Simulation summary

Ir(111)-(2×2)-O (θ = 1/4, fcc sites), surface Ir atom (bonded to 9 Ir, and to O of the adsorbate; 1.2 Å below the adsorbate-free surface's top heavy atom; one of 2 alike) beside reacted EtCOOH (split into C3H5O (on Ir and O) and OH (on Ir)), 0.98 nm⁻² coverage by r²SCAN on r²SCAN+rVV10 geometries (remark: other products may be lower) → ground-state QTAIM charge of Ir 0.28 e, Ir Bader charge (core-hole state, incl. hole charge) 0.10 e, CLS_max − CLS_min for Ir 4f7/2 over like atoms (initial state) 0.09 eV